First-principles data

| Compound | Space group | Case | Theory | IP [eV] |
|---|---|---|---|---|
| Ba2YGaTe5 | Cmc21 | (010) slab | r2SCAN+rVV10 | 4.99 |